## Mo at the coincidence interface of Ir(111) with β-Si3N4(0001), one solute atom per 1.60 nm², matched at 25:3 surface cells, rotated by 30°, Si3N4 strained by 3.2% and 3.2%
GGA-PBEsol results
remark: not checked against measurements; an idealized interface, with no sites tried inside the Si3N4
lowest segregation energy, referenced to a substitutional site in bulk Ir (negative values favour segregation): -0.29 eV

## Ni at the Ir(111)/TaN(0001) coincidence interface with Ta-terminated WC-type TaN, one solute atom per 1.02 nm², matched at 16:13 surface cells, rotated by 13.9°, TaN strained by 2.7% and 2.7%
RPBE results
remark: not checked against measurements; an idealized interface, with no sites tried inside the TaN
lowest segregation energy, referenced to a substitutional site in bulk Ir (negative values favour segregation): -0.28 eV

## O at the Ir(111)/TiN(111) coincidence interface with N-terminated TiN, one solute atom per 1.02 nm², matched at 16:13 surface cells, rotated by 13.9°, TiN strained by 0.8% and 0.8%
GGA-PBEsol results
remark: not checked against measurements; an idealized interface, with no sites tried inside the TiN
lowest segregation energy, referenced to a substitutional site in bulk Ir (negative values favour segregation): -2.75 eV

## niobium at the [1-10] tilt Σ11 (113) symmetric coincidence-site-lattice grain boundary in FCC Ir, substituting on the most compressed Ir site, one solute atom per 0.86 nm²
r²SCAN results
remark: this method missed its lab check
dopant or impurity segregation energy, bulk Ir substitutional site as zero (negative if trapped): 0.07 eV

## Si segregated to the coincidence interface between Ir(111) and N-terminated wurtzite AlN(000-1), substituting on the most compressed Ir site, one solute atom per 0.77 nm², matched at 4:3 surface cells, rotated by 30°, AlN strained by 1% and 1%
r²SCAN results
remark: not checked against measurements; an idealized interface, with no sites tried inside the AlN
dopant or impurity segregation energy, bulk Ir substitutional site as zero (negative if trapped): -0.03 eV

## Ru at the Ir(111)/3C-SiC(111) coincidence interface with Si-terminated SiC, one solute atom per 0.77 nm², matched at 4:3 surface cells, rotated by 30°, SiC strained by 1.9% and 1.9%
r²SCAN results
remark: not checked against measurements; an idealized interface, with no sites tried inside the SiC
lowest segregation energy, referenced to a substitutional site in bulk Ir (negative values favour segregation): 0.00 eV

## Mn at the coincidence interface of Ir(111) with Al-terminated α-Al2O3(0001), one solute atom per 0.77 nm², matched at 3:1 surface cells, rotated by 30°, Al2O3 strained by -1.1% and -1.1%
RPBE results
remark: not checked against measurements; an idealized interface, with no sites tried inside the Al2O3; the cell's two interfaces act on each other across the thin layer
lowest segregation energy, referenced to a substitutional site in bulk Ir (negative values favour segregation): -0.35 eV

## Cr segregant at the O-terminated Ir(111)/SiO<sub>2</sub>(0001) coincidence interface (SiO<sub>2</sub> as α-quartz), one solute atom per 0.83 nm², matched at 13:4 surface cells, rotated by 13.9°, SiO2 strained by -0.4% and -0.4%
GGA-PBEsol results
remark: not checked against measurements; an idealized interface, with no sites tried inside the SiO2; the partner has distorted
lowest segregation energy, referenced to a substitutional site in bulk Ir (negative values favour segregation): -0.82 eV